We ran r2SCAN+rVV10 on a 4-atom Co cluster on bare Si(100), with buckled dimers (p(2×2)) (lowest form found, unreacted with the surface) (remark: this method missed its lab check; an atom lies within the surface; rests on an intact structure that is metastable against reacting with the surface; its magnetic state differs between methods; the flat form isn't level; the reference is hcp Co, though this method puts fcc lower) and found that its energy per atom relative to the bulk metal is 0.70 eV.